First-principles data

[TASK] BaSrIn4O8 [Pm]: median energy of the optical transitions = 10.53 eV
[r²SCAN+rVV10] FePt2Ni2(11-20) slab [#160], 6.6 Å thin film: work function = 4.69 eV